First-principles data

At the SevenNet-l3i5 (machine-learned potential) level, LaNb2O6 (C2/m) shows an energy of formation of -2.84 eV per atom.
At the HSE06 level, RuAl3 (P42/mnm) shows an energy of formation of -0.66 eV per atom.
At the r2SCAN+D3(BJ)-ATM level, rhombohedral LaGaO3 (R-3c) shows an energy of formation of -3.01 eV per atom.
At the PBEsol level, Cs3K2NaP3H3 (R3) shows an energy of formation of -0.32 eV per atom.
According to r2SCAN, Sn2BiSbSeS4 (Cm) has an energy of formation of -0.34 eV per atom.
At the r2SCAN level, rubidium copper trichloride (RbCuCl3) (I4/mcm) shows an energy of formation of -1.36 eV per atom.
According to PET-OMat-S (machine-learned potential), Pd3Ag2Sn (P2/m) has an energy of formation of -0.30 eV per atom.
According to MACE-MPA-0 (machine-learned potential), Ga4Al6P2Sb3As5 (C2) has an energy of formation of -0.34 eV per atom.